Within transition-state theory on r2SCAN+rVV10 (no better than guessing on published processes), the initial uptake of trichloro(cyclopentadienyl)hafnium after the inhibitor acetylacetone (enol) (100 Pa; a layer with a one-molecule gap in each cell wherever it stays) on bare W(110) versus amorphous Si3N4 with 4.3 NH2 and 4.3 NH per nm² (precursor at 10 Pa) (remark: this method missed its lab check on sticking probabilities; first steps on ideal surfaces, not a film's selectivity; one patch of a glass that a learned potential made; the slab has a lower form; this approach missed its lab check on selectivity; uptake on W(110) may be too high) is found to have a log10 of the W(110)/Si3N4 uptake rate ratio at 150 °C of 0.8, a log10 of the W(110)/Si3N4 uptake rate ratio at 250 °C of 1.7 and a log10 of the W(110)/Si3N4 uptake rate ratio at 350 °C of 2.5.